DFT results

formula & case & functional & remark & TS energy vs. gas-phase reactant [eV] \\
\hline
CH3OH(ad) → CH3O(ad) + H(ad) on Cp/Mo(110) (Cp precoverage 2.3 × 10¹⁴ cm⁻²) & simulation cell of 1.75 nm² in the surface plane & rev-vdW-DF2 & this method missed its lab check on clean surfaces' barriers; the barrier may be too high, as the path starts above the reactants' lowest state; any barrier to entering the layer is left out & -0.34 \\
reaction Ru(C6H6)(chd)* → Ru(C6H6)* + chd* on Ru(0001) precovered with 1.3 chd per nm² & 1.59 nm² cell, chd: 1,3-cyclohexadiene & RPBE//rev-vdW-DF2 & the search may have missed a lower arrangement of the layer; only an estimate, as no saddle converged & 4.43 \\